Relaxed structures from a DFT study of the gas-phase protolysis Si(OCH3)(OH)3 + H2O → Si(OH)4 + CH3OH

They can include metastable forms and fragments. Learned potentials proposed many of the starting structures.

The reactants' complex (1 C, 8 H, 5 O and 1 Si atoms, singlet), relaxed in ωB97X-D3(BJ):
15
pbc="F F F"
C -1.315 1.46 -0.027
H -1.917 1.758 0.845
H -1.98 1.059 -0.808
H -0.797 2.35 -0.421
O -0.377 0.474 0.393
Si 0.753 -0.12 -0.647
O 1.614 -1.221 0.174
H 1.155 -1.639 0.927
O 1.771 1.024 -1.228
H 2.548 1.205 -0.69
O -0.096 -0.675 -1.93
H 0.391 -0.811 -2.748
O -0.235 -1.684 2.221
H -0.956 -2.317 2.132
H -0.561 -0.864 1.807
